DFT results

According to DFT (PBE), AgNaHI [P4mm] (on the lattice of KNaHI) has an average nearest-neighbor distance of 2.492 angstrom and a mean bond length between the Ag site and its 4 nearest neighbours of 2.978 angstrom.